DFT results

r²SCAN0 gives ScGe2SbTe5 (P3m1) (at 3 GPa) (remark: doubtful) a computed E_gap of 0.97 eV.
PBEsol gives Mo2Sn2S7Se (P3m1) (at 1 GPa) a computed E_gap of 0.00 eV.
LDA gives RbMnBiCl6 (rubidium manganese bismuth chloride) (P312) a computed E_gap of 1.86 eV.
HSEsol predicts that Sc2O2Se (P-3m1) (on the lattice of Tm2O2Se) has a computed E_gap of 1.78 eV.